Simulation summary

K5AuI4 [I4/mmm, #139] by r2SCAN → effective mass of electrons 0.66 m₀
SrPb2F6 [Immm], (110) surface, 10.1 Å film by HSE06 → γ_surf 0.26 J m-2
Ti3O4 [I4/mmm, #139], F dopant on an O site (4-fold site), 1 in every 20 substituted by N12 → density of electronic states g(E) within roughly 0.4 eV on either side of the Fermi level 0.438 states/eV per atom
TaNbAl2 [P4/mmm, #123], neutral vacancy on the Nb sublattice, 32 atoms/cell by r2SCAN → density of electronic states g(E) within roughly 0.4 eV on either side of the Fermi level 0.463 states/eV per atom
Pd4Co3CuO8 [R-3m, #166] by PBEsol → net spin moment 0.10 μB per atom
Cd4HgSe2Te3 [R3m, #160], (010) surface plane, 4.5 Å thick film by HSE06 → calculated band gap Eg 2.55 eV
MnTa2S6 [C2/m, #12] by HSEsol → calculated band gap Eg 0.00 eV
MgRh3In2 [P-3m1], (10-10) surface, 3.9 Å film by LDA (remark: doubtful: it includes the strain energy of another functional's geometry) → γ_surf 2.16 J m-2
Sc2N [I41/amd, #141], (001) surface plane, 11.8 Å thick film by r2SCAN → workfunction 2.80 eV
Ba3Ga2Si4 [C2/m, #12] by r2SCAN → density of electronic states g(E) within roughly 0.4 eV on either side of the Fermi level 0.402 states/eV per atom
VMnIrNi [Pmmm, #47], neutral vacancy on the Ni sublattice, 32 atoms/cell by PBEsol (remark: doubtful) → density of electronic states g(E) within roughly 0.4 eV on either side of the Fermi level 0.877 states/eV per atom, spin polarisation near the Fermi level -6.01 %, cell spin magnetic moment 12.21 μB, largest atomic spin magnetic moment 2.155 μB
LaPdAuSn2 [P21/m] by PBEsol → density of electronic states g(E) within roughly 0.2 eV on either side of the Fermi level 0.427 states/eV per atom, polycrystalline shear modulus in the Voigt-Reuss-Hill approximation 26.89 GPa, Hill Young's modulus EH 73.98 GPa, Poisson's ratio (Hill) 0.376, longitudinal sound velocity vl (polycrystalline) 3.697 km/s, isotropic aggregate VS 1.649 km/s